Simulation summary

HSE predicts that Pb$_5$ZnSeTe$_5$ (space group #156) has a calculated energy gap of 1.0 eV.
PBE0-1/3 gives Ta4Ir5P5 (space group I-4) (at 2 GPa) a calculated energy gap of 2.9 eV.
SCAN+rVV10 predicts that CsRb$_4$CuSb$_2$ (space group #166) has a calculated energy gap of 1.1 eV.
PBEsol+DMFT gives BaRhIrSn$_2$ (space group #119) a calculated energy gap of 0.0 eV.
HSEsol gives Ti$_3$ZrRu$_4$ (space group #12) (keeping the Hf$_3$ZrRu$_4$ lattice) a calculated energy gap of 0.0 eV.
PBEsol+DMFT gives YCuO$_3$ (space group #221) a calculated energy gap of 0.0 eV.
DSH gives C$_{14}$H$_8$N$_2$Se$_3$ (space group #29) a calculated energy gap of 2.7 eV.
HSE gives LuNi2Ge2 (space group I4/mmm) (on the lattice of UNi2Ge2) a calculated energy gap of 0.0 eV.
DFT-LDA gives Ti$_3$N$_2$ (space group #167) a calculated energy gap of 0.0 eV.
HSE06+D3(BJ) gives C$_{34}$H$_{30}$N$_4$S$_2$ (space group #2) a calculated energy gap of 0.8 eV.
DFT-LDA gives rocksalt cadmium(II) oxide (-1.5% axial strain in the [001] direction) a calculated energy gap of 0.0 eV. Experimentally, unstrained CdO (Fm-3m) has an optical gap of 2.1 eV (mostly optical gaps, may exceed electronic gap).
r²SCAN predicts that InGaAl2P2SbAs (space group Cm) (-1% biaxial strain in the (010) plane) has a calculated energy gap of 0.4 eV.